Simulation summary

When B1 Be1 Mo3 Ti1 [Aem2] is calculated with r²SCAN, the density is 7.83 g/cc, the formation energy with respect to competing phases is 121 meV atom⁻¹, the crystal binding energy relative to isolated atoms is 5.57 eV/atom and the density of states at the Fermi level is 0.61 per eV per atom.
When cryolite-type sodium hexafluoronickelate(III) is calculated with r²SCAN+U (remark: the magnetic order is undecided), the largest atomic magnetic moment is 0.91 μB, the saturation magnetization is 0.10 T and the magnetic energy difference ΔE = E_other − E_FM (lowest-energy other order) is 0.0 meV per magnetic atom.
We ran r²SCAN on Be3 Ni1 [I4/mmm] (spin polarization neglected) and found that its density is 4.26 g/cc, its crystal binding energy relative to isolated atoms is 4.30 eV/atom and its density of states at the Fermi level is 0.23 per eV per atom.
When Gd2ZrPt2 [R-3] is calculated with r²SCAN, the density is 11.30 g/cc, the formation energy with respect to competing phases is 45 meV atom⁻¹, the crystal binding energy relative to isolated atoms is 6.03 eV/atom and the density of states at the Fermi level is 0.89 per eV per atom.
We ran optB86b-vdW on hydrogen bromide phase III and found that its formation energy is -0.20 eV/atom.
When Sr3CaBi2 [Immm] is calculated with r²SCAN, the magnetic moment is 0.00 μB per atom.
We ran r²SCAN on B6 Co1 Ta2 Zr1 [Amm2] and found that its largest atomic magnetic moment is 1.30 μB, its saturation magnetization is 0.00 T, its magnitude of the spin polarisation P at the Fermi energy is 0.0 % and its magnetic energy difference ΔE = E_other − E_FM (lowest-energy other order) is -48 meV per magnetic atom.
When TiCrH4 [R-3m] is calculated with HSE06, the calculated E_gap is 0.00 eV.
When CsCr2F6 [C2] is calculated with r²SCAN+U, the density is 3.54 g/cc.
When Ce1 Ni1 P2 [Pmm2] is calculated with r²SCAN, the density is 6.33 g/cc, the crystal binding energy relative to isolated atoms is 4.96 eV/atom and the density of states at the Fermi level is 0.51 per eV per atom.
When LiBe2H5 [C2221] is calculated with PBE, the average volume per atom is 8.8 Å3/atom.
We ran r²SCAN on Na2CN2 [C2/m] and found that its ε_∞ (r2SCAN) is 2.64.
We ran r²SCAN on B1 Mg2 Ni6 [P4/mmm] and found that its magnetic moment is 0.08 μB per atom.
We ran r²SCAN on Ba2AgNbO6 [Fm-3m] and found that its density is 6.68 g/cc and its crystal binding energy relative to isolated atoms is 5.43 eV/atom.
We ran r²SCAN on rubidium hexafluorobismuthate (RbBiF6) [P43] and found that its density is 4.59 g/cc, its formation energy with respect to competing phases is 13 meV atom⁻¹ and its crystal binding energy relative to isolated atoms is 3.42 eV/atom.
When C4 Si1 V2 W3 [P-6m2] is calculated with PBE, the average volume per atom is 10.8 Å3/atom.